Simulation summary

otherwise H-saturated Si(110), reaction NH3(g) → NH2* + H* (dissociative adsorption) at two bonded surface atoms (bare Si and bare Si), surface supercell of 1.25 nm²
functional: transition-state theory on RPBE//r2SCAN+rVV10
remark: r2SCAN+rVV10 missed its lab check on barriers
log10 of the surface reaction rate constant in s⁻¹, starting from the adsorbed state, at 800 °C: 9.1
log10 of the surface reaction rate constant in s⁻¹, starting from the adsorbed state, at 1000 °C: 9.7

otherwise clean Al0.25Ga0.75N(10-10), reaction H* + H* → H2(g) (recombinative desorption) at two bonded surface atoms (Ga-H and N-H), 1.29 nm² cell
functional: transition-state theory on rev-vdW-DF2//r2SCAN+rVV10
remark: r2SCAN+rVV10 missed its lab check on barriers; one random arrangement of the alloy
decadic logarithm of the kinetic constant for passing over the barrier, k in s⁻¹, at 700 °C: 1.5
decadic logarithm of the kinetic constant for passing over the barrier, k in s⁻¹, at 900 °C: 3.6
decadic logarithm of the kinetic constant for passing over the barrier, k in s⁻¹, at 1100 °C: 5.0

bare Si0.75Ge0.25(001)-2×1 surface, epitaxially strained to silicon (−1.0%), reaction GeH4(g) → GeH3* + H* (dissociative adsorption) at the two atoms of one dimer (bare Ge and bare Ge), surface supercell of 2.36 nm²
functional: transition-state theory on rev-vdW-DF2//r2SCAN+rVV10
remark: r2SCAN+rVV10 missed its lab check on barriers; one random arrangement of the alloy
log10 of the surface reaction rate constant in s⁻¹, starting from the adsorbed state, at 800 °C: 9.2
log10 of the surface reaction rate constant in s⁻¹, starting from the adsorbed state, at 1000 °C: 9.7

a-SiO2 with 4.1 OH/nm², reaction O-SiH2(NHtBu)* + H2O → O-SiH2(OH)* + tBuNH2 (co-reactant's ligand exchange; following O-H* + SiH2(NHtBu)2 → O-SiH2(NHtBu)* + tBuNH2; the grafted Si is bonded to one O of the surface), surface supercell of 1.45 nm²
functional: transition-state theory on HSE06-D3(BJ)//r2SCAN+rVV10
remark: r2SCAN+rVV10 missed its lab check on barriers; a higher saddle may lie on the way; one patch of a glass that a learned potential made
log10 of the surface reaction rate constant in s⁻¹, starting from the adsorbed state, at 300 °C: 11.0
log10 of the surface reaction rate constant in s⁻¹, starting from the adsorbed state, at 400 °C: 11.3

otherwise H-saturated Ge(110), reaction SnH3* → SnH* + H2(g) (elimination from an adsorbed fragment; the group's H leaves with one of its own H atoms) at two bonded surface atoms (Ge-SnH3 and Ge-H), surface supercell of 1.36 nm²
functional: transition-state theory on rev-vdW-DF2//r2SCAN+rVV10
remark: not checked against measurements; a higher saddle may lie on the way; the surface rearranged as it relaxed
decadic logarithm of the kinetic constant for passing over the barrier, k in s⁻¹, at 300 °C: 2.4
decadic logarithm of the kinetic constant for passing over the barrier, k in s⁻¹, at 400 °C: 4.0
decadic logarithm of the kinetic constant for passing over the barrier, k in s⁻¹, at 500 °C: 5.2

amorphous Si3N4 with 4.3 NH2 and 4.3 NH per nm², reaction NH2* + aniline → NHPh* + NH3 (surface group's replacement), 1.16 nm² cell
functional: transition-state theory on HSE06-D3(BJ)//r2SCAN+rVV10
remark: not checked against measurements; a lower path may exist; its edge-sharing tetrahedra may be unusually reactive; one patch of a glass that a learned potential made
base-10 logarithm of the forward reaction rate constant (s⁻¹) from the adsorbed complex at 100 °C: -10.9
base-10 logarithm of the forward reaction rate constant (s⁻¹) from the adsorbed complex at 200 °C: -5.9
base-10 logarithm of the forward reaction rate constant (s⁻¹) from the adsorbed complex at 300 °C: -2.6
base-10 logarithm of the forward reaction rate constant (s⁻¹) from the adsorbed complex at 400 °C: -0.3

Mo(110) at a terrace loading of 3.6 F/nm², etch step *MoF4 + *F → MoF5(g) (the Mo is an adatom, and takes F from the terrace), cell area 1.12 nm²
functional: transition-state theory on rev-vdW-DF2//r2SCAN+rVV10
remark: not checked against measurements; a higher saddle may lie on the way; its electronic state is in doubt; the products lie above the transition state
decimal logarithm of the rate constant for surmounting the barrier (s⁻¹) at T = 25 °C: -2.9
decimal logarithm of the rate constant for surmounting the barrier (s⁻¹) at T = 250 °C: 3.7
decimal logarithm of the rate constant for surmounting the barrier (s⁻¹) at T = 600 °C: 7.2

strained Si(001)-2x1:Cl (+1.5% in-plane, negative for compression), reaction C (second layer) + Si (top layer) → C (top layer) + Si (second layer) (direct exchange between the top two layers; the two bonded atoms swap places directly, with no adatom or vacancy to help), surface supercell of 2.44 nm²
functional: transition-state theory on HSE06-D3(BJ)//r2SCAN+rVV10
remark: not checked against measurements
decadic logarithm of the kinetic constant for passing over the barrier, k in s⁻¹, at 400 °C: -7.9
decadic logarithm of the kinetic constant for passing over the barrier, k in s⁻¹, at 600 °C: -3.1
decadic logarithm of the kinetic constant for passing over the barrier, k in s⁻¹, at 800 °C: 0.0
decadic logarithm of the kinetic constant for passing over the barrier, k in s⁻¹, at 1000 °C: 2.1

bare Ru(0001), reaction AlMe2* → AlMe* + Me* (further dissociation; following AlMe3 → AlMe2* + Me*; the grafted Al is bonded to three Ru of the surface), 1.01 nm² cell
functional: transition-state theory on r2SCAN+rVV10
remark: not checked against measurements; a higher saddle may lie on the way; a ligand had already left the adsorbed group, unlike in the equation; the starting fragment isn't quite the equation's; the surface rearranged as it relaxed
decadic logarithm of the kinetic constant for passing over the barrier, k in s⁻¹, at 100 °C: -0.4
decadic logarithm of the kinetic constant for passing over the barrier, k in s⁻¹, at 200 °C: 2.1
decadic logarithm of the kinetic constant for passing over the barrier, k in s⁻¹, at 300 °C: 3.7
decadic logarithm of the kinetic constant for passing over the barrier, k in s⁻¹, at 400 °C: 4.8

unpassivated TiN(100) surface, reaction Hf(NMe2)3* → Hf(NMe2)2* + NMe2* (further dissociation; following Hf(NMe2)4 → Hf(NMe2)3* + NMe2*; the grafted Hf is bonded to one N of the surface), surface supercell of 1.16 nm²
functional: transition-state theory on RPBE//r2SCAN+rVV10
remark: not checked against measurements; its electronic state is in doubt
decadic logarithm of the kinetic constant for passing over the barrier, k in s⁻¹, at 100 °C: -7.4
decadic logarithm of the kinetic constant for passing over the barrier, k in s⁻¹, at 200 °C: -3.1
decadic logarithm of the kinetic constant for passing over the barrier, k in s⁻¹, at 300 °C: -0.2
decadic logarithm of the kinetic constant for passing over the barrier, k in s⁻¹, at 400 °C: 1.8

hydrogen-terminated Si(001)-2×1 surface, reaction BCl3(g) + H* → BCl2* + HCl(g) (exchange with a surface group; the two bonds swap partners) at a surface Ge atom next to Si, surface supercell of 2.36 nm²
functional: transition-state theory on HSE06-D3(BJ)//r2SCAN+rVV10
remark: not checked against measurements
log10 of the surface reaction rate constant in s⁻¹, starting from the adsorbed state, at 800 °C: 6.2
log10 of the surface reaction rate constant in s⁻¹, starting from the adsorbed state, at 1000 °C: 7.2

otherwise adsorbate-free GaN(10-10) surface, reaction SiH3* + H* → SiH2* + H2(g) (elimination from an adsorbed fragment; the group's H leaves with the other site's H) at two bonded surface atoms (Ga-H and N-SiH3), surface supercell of 1.32 nm²
functional: transition-state theory on ωB97M-V//r2SCAN+rVV10
remark: not checked against measurements; the products lie above the transition state
decadic logarithm of the kinetic constant for passing over the barrier, k in s⁻¹, at 700 °C: 1.9
decadic logarithm of the kinetic constant for passing over the barrier, k in s⁻¹, at 900 °C: 3.9
decadic logarithm of the kinetic constant for passing over the barrier, k in s⁻¹, at 1100 °C: 5.3

clean (110)-oriented GaSb surface, reaction Be (adatom) + Ga (top layer) → Be (top layer) + Ga (adatom) (an adatom's exchange into the top layer), surface supercell of 1.58 nm²
functional: transition-state theory on rev-vdW-DF2//r2SCAN+rVV10
remark: not checked against measurements
decadic logarithm of the kinetic constant for passing over the barrier, k in s⁻¹, at 400 °C: 11.7
decadic logarithm of the kinetic constant for passing over the barrier, k in s⁻¹, at 550 °C: 11.9
decadic logarithm of the kinetic constant for passing over the barrier, k in s⁻¹, at 700 °C: 12.0

otherwise clean Si(001)-2×1, with one P atom in the nearest like top site that isn't bonded to the site, reaction SiH2Cl* → SiH2* + Cl* (decomposition of an adsorbed fragment; the group's Cl moves to a surface Si atom that is three or more bonds from its site, and its Si atom bonds to a surface Si atom that is two bonds from its site) at the two atoms of one dimer (Si-SiH2Cl and Si-Cl), 2.36 nm² cell
functional: transition-state theory on HSE06-D3(BJ)//r2SCAN+rVV10
remark: r2SCAN+rVV10 missed its lab check on barriers; a state with two lone dangling bonds may have a lower, spin-polarized form
log k (base 10, s⁻¹) relative to the beginning of the reaction pathway, T = 400 °C: 7.6
log k (base 10, s⁻¹) relative to the beginning of the reaction pathway, T = 600 °C: 8.6
log k (base 10, s⁻¹) relative to the beginning of the reaction pathway, T = 800 °C: 9.2
log k (base 10, s⁻¹) relative to the beginning of the reaction pathway, T = 1000 °C: 9.6

clean (10-10) facet of wurtzite-phase ZnO, reaction HfCl3* → HfCl2* + Cl* (further dissociation; following HfCl4 → HfCl3* + Cl*; the grafted Hf is bonded to three O of the surface), surface supercell of 1.34 nm²
functional: transition-state theory on rev-vdW-DF2//r2SCAN+rVV10
remark: not checked against measurements
decadic logarithm of the kinetic constant for passing over the barrier, k in s⁻¹, at 100 °C: 10.6
decadic logarithm of the kinetic constant for passing over the barrier, k in s⁻¹, at 200 °C: 11.0
decadic logarithm of the kinetic constant for passing over the barrier, k in s⁻¹, at 300 °C: 11.3
decadic logarithm of the kinetic constant for passing over the barrier, k in s⁻¹, at 400 °C: 11.5

(01-12)-oriented InF3 surface, ligand transfer F* + Hhfac → hfac* + HF, which hands hfac to a top In atom (originally bonded to 6 F), cell area 1.17 nm²
functional: transition-state theory on HSE06-D3(BJ)//r2SCAN+rVV10
remark: r2SCAN+rVV10 missed its lab check on barriers; the products lie above the transition state
log10 of the surface reaction rate constant in s⁻¹ at 150 °C, from the adsorbed state: 6.3
log10 of the surface reaction rate constant in s⁻¹ at 250 °C, from the adsorbed state: 7.6
log10 of the surface reaction rate constant in s⁻¹ at 350 °C, from the adsorbed state: 8.5